{"formula": "Ag₂ZnSiTe₄", "sg": "No. 82", "case": "hydrogen interstitial, in the growth limit that most favours this defect", "xc": "r²SCAN+rVV10 with HSE06 band edges", "formation energy with the Fermi level at midgap [eV]": 1.45}
{"formula": "MnFe₃Al₂", "sg": "No. 65", "case": "(110) slab, top layer a half-occupied layer of Fe, then Al, Fe and Mn", "xc": "r2SCAN", "local magnetic moment of the topmost Fe atoms [Bohr magnetons]": 2.80, "local magnetic moment of the topmost Mn atoms [Bohr magnetons]": 3.58}
{"formula": "chalcopyrite silver indium ditelluride", "case": "silver vacancy", "xc": "r²SCAN+rVV10 with HSE06 band edges", "trap level Et − Ev (0/1-) [eV]": 0.03, "trap depth Ec − Et (0/1-) [eV]": 0.96}
{"formula": "ScMgAu₂Si₂", "sg": "No. 187", "case": "(101̄0) slab, top layer ScMg, then 2 Si", "xc": "r2SCAN", "E_vac − EF [eV]": 2.72}
{"formula": "zinc selenite (ZnSeO₃)", "sg": "No. 62", "case": "oxygen vacancy, Wyckoff 8d, x = 0.19, y = 0.08, z = 0.37", "xc": "HSE06", "remark": "further charges may be stable", "trap level Et − Ev (2+/1+) [eV]": 1.74, "trap depth Ec − Et (2+/1+) [eV]": 3.44, "trap level Et − Ev (1+/0) [eV]": 2.03, "trap depth Ec − Et (1+/0) [eV]": 3.14, "trap level Et − Ev (0/2-) [eV]": 3.45, "trap depth Ec − Et (0/2-) [eV]": 1.73}
{"formula": "wurtzite aluminium nitride", "sg": "No. 186", "case": "beryllium-for-aluminum substitution next to a zinc-for-aluminum substitution", "xc": "HSE06", "net spin magnetic moment ms at defect charge -1 [Bohr magnetons]": 1, "net spin magnetic moment ms at defect charge -2 [Bohr magnetons]": 0}
{"formula": "o'-P2O5", "sg": "Pnma", "case": "O vacancy, site 8d at 0.13 0.0 0.29", "xc": "HSE06", "trap level Et − Ev (2+/0) [eV]": 2.90, "trap depth Ec − Et (2+/0) [eV]": 4.53, "trap level Et − Ev (0/2-) [eV]": 5.09, "trap depth Ec − Et (0/2-) [eV]": 2.34}
{"formula": "rhombohedral lanthanum aluminum oxide", "case": "fluorine-for-oxygen substitution next to an aluminum vacancy", "xc": "r2SCAN", "remark": "the host may rearrange around F_O–v_Al(+1)", "binding energy ((F_{O}-V_{Al})¹⁺ from F_{O}¹⁺ + V_{Al}⁰, energy cost of separating the pair) [eV]": 1.00}
{"formula": "BeSiAsP", "sg": "No. 9", "case": "silicon vacancy", "xc": "r²SCAN with HSE06 band edges", "remark": "further charges may be stable", "E_ZPL (electron capture, initial charge +1) [eV]": 1.04, "relaxation energy for electron capture in charge state +1 [eV]": 0.35, "⟨ħω⟩ (e⁻ capture, initial q = +1) [meV]": 32, "lower limit on the Huang–Rhys factor for electron capture by a center of charge +1": 11.2, "classical electron capture barrier ΔEb (initial charge +1) [eV]": 0.34, "emission peak energy for radiative electron capture in charge state +1 [eV]": 0.69}
{"formula": "Ba3(BO3)P", "sg": "P63/mmc", "case": "La on Ba's site, site 2b at 0 0 0.25", "xc": "r²SCAN with HSE06 band edges", "trap depth Ec − Et (1+/0) [eV]": 0.06}
{"formula": "TaNb5", "sg": "Cmmm", "case": "(010) surface, ending in 2 Nb over TaNb", "xc": "r2SCAN", "E_vac − EF [eV]": 3.57}
{"formula": "2H-tungsten disulphide", "sg": "No. 194", "case": "niobium-for-tungsten substitution next to an oxygen-for-sulfur substitution", "xc": "r2SCAN", "binding energy ((Nb_{W}-O_{S})¹⁻ from Nb_{W}¹⁻ + O_{S}⁰, energy cost of separating the pair) [eV]": 0.18}
{"formula": "Ba₂ZnSi₂O₇", "sg": "No. 15", "xc": "r²SCAN with HSE06 band edges", "remark": "only lower bounds", "p-type limit of EF − EV [eV]": 1.21, "n-type doping limit below the CBM [eV]": 0.81}
{"formula": "monoclinic GeP", "sg": "C2/m", "case": "S on P's site, site 4i at 0.04 0 0.33", "xc": "r²SCAN+rVV10 with HSE06 band edges", "remark": "further charges may be stable", "emission FWHM at room temperature for hole capture in charge state -1 [eV]": 0.32}
{"formula": "diamond-cubic elemental silicon", "case": "V_{Si}-mediated B_{Si} diffusion, neutral charge state, unpaired electrons: 1", "xc": "CCSD(T) embedded in RPA+", "remark": "The program warned of gap_may_close and lost_moment; The region's orbitals weren't clearly set apart from the rest in both structures, so the two regions may not be alike; The program warned of embedding_orbital_count_uncertain, gap_may_close and lost_moment; this method missed its lab check", "three-dimensional diffusion barrier [eV]": 2.34}
{"formula": "ordered Mg₀.₇₅Zn₀.₂₅O", "sg": "No. 221", "case": "(100) slab, top layer MgZnO₂, then Mg₂O₂, from the bulk band edges", "xc": "r2SCAN", "CBM depth below vacuum [eV]": 1.65}
{"formula": "SrIn₂", "sg": "No. 194", "case": "interchange of one In atom and one Sr atom, charge: 0", "xc": "r2SCAN", "remark": "ends as another defect, in which an exchanged atom lies far from the site that it was given", "formation energy of a close antisite pair [eV]": 3.10}
{"formula": "Ca₄Ir", "sg": "No. 141", "case": "(001) slab, top layer 2 Ca, then Ir", "xc": "r2SCAN", "scalar surface stress ½ Tr f (positive if tensile) [N/m]": 0.0}
{"formula": "CaSnTeO₆", "sg": "No. 163", "case": "(101̄0) slab, top layer Sn (out of SnTe), then 2 O, 2 O, Te (out of SnTe) and 2 O, from the bulk band edges", "xc": "r2SCAN", "CBM depth below vacuum [eV]": 2.07}
{"formula": "monoclinic hafnium dioxide", "sg": "No. 14", "case": "silicon-for-hafnium substitution next to a hafnium vacancy", "xc": "HSE06", "remark": "Si_Hf–v_Hf(-4) may not be converged; Si_Hf–v_Hf can rearrange into a lower defect; v_Hf(-4) may not be converged", "binding energy (Fermi energy at mid-gap, energy cost of separating the pair) [eV]": 2.36}
{"formula": "AgRu₂(P₂O₇)₂", "sg": "No. 2", "case": "(001) slab, top layer a half-occupied layer of AgRu, then O", "xc": "r2SCAN", "scalar surface stress ½ Tr f (positive if tensile) [N/m]": -0.5}
{"formula": "Ba₂Si₅N₈", "sg": "No. 31", "case": "phosphorus-for-silicon substitution, site 2a: 0 0.95 0.69", "xc": "HSE06", "trap level Et − Ev (1+/0) [eV]": 3.94, "trap depth Ec − Et (1+/0) [eV]": 0.19}
{"formula": "beta-SnSe", "sg": "Cmcm", "case": "interstitial Sn", "xc": "HSE06", "remark": "further charges may be stable; By its imaginary polar vibration the perfect crystal would distort at 0 K, and these numbers are for the undistorted form", "trap level Et − Ev (2+/1+) [eV]": 0.48, "trap depth Ec − Et (2+/1+) [eV]": 0.00, "trap level Et − Ev (1+/0) [eV]": 0.48, "trap depth Ec − Et (1+/0) [eV]": 0.00}
{"formula": "Ca4IrGa", "sg": "C2/c", "case": "(010) surface, ending in 2 Ca over Ga", "xc": "r2SCAN", "E_vac − EF [eV]": 2.92}
{"formula": "sodium yttrium oxide (NaYO₂)", "sg": "No. 15", "case": "(241̄) slab, top layer NaYO₂, then NaYO₂, from the bulk band edges", "xc": "r2SCAN", "E_vac − E_VBM [eV]": 4.91}
{"formula": "ZnGaON", "sg": "Pca21", "case": "Li on Zn's site", "xc": "r²SCAN with HSE06 band edges", "remark": "further charges may be stable", "trap level Et − Ev (0/1-) [eV]": 0.89, "trap depth Ec − Et (0/1-) [eV]": 1.78}
{"formula": "SrCaTi₂O₆", "sg": "No. 26", "case": "titanium vacancy", "xc": "r²SCAN with HSE06 band edges", "trap level Et − Ev (2+/1+) [eV]": 1.26, "trap depth Ec − Et (2+/1+) [eV]": 2.62, "trap level Et − Ev (1+/0) [eV]": 1.26, "trap depth Ec − Et (1+/0) [eV]": 2.62, "trap level Et − Ev (0/4-) [eV]": 1.43, "trap depth Ec − Et (0/4-) [eV]": 2.44}
{"formula": "Pd3Pt2Ag", "sg": "P4/mmm", "case": "(001) surface, ending in Pd over Pt, Pd and Pt", "xc": "r2SCAN", "E_vac − EF [eV]": 5.04}
{"formula": "ordered In₀.₂₅Ga₀.₇₅N", "sg": "No. 8", "case": "vanadium-for-gallium substitution, site 2a: 0.5 0 0.5", "xc": "r²SCAN with HSE06 band edges", "N_unpaired (q = +2)": 0.00, "N_unpaired (q = +1)": 1, "N_unpaired (q = 0)": 2}
{"formula": "Ba₂YbReO₆", "sg": "No. 225", "xc": "r2SCAN", "shortest Re–O distance [Å]": 1.95, "shortest Yb–O distance [Å]": 2.22, "shortest Ba–O distance [Å]": 2.95}
{"formula": "Al₂SiTe", "sg": "No. 122", "case": "boron-for-silicon substitution", "xc": "r²SCAN+rVV10 with HSE06 band edges", "trap level Et − Ev (0/1-) [eV]": 0.04, "trap depth Ec − Et (0/1-) [eV]": 1.54}
{"formula": "LaAg(SeO₄)₂", "sg": "No. 2", "case": "(010) slab, top layer O, then O and AgO", "xc": "r2SCAN", "calculated band gap at the surface [eV]": 2.64}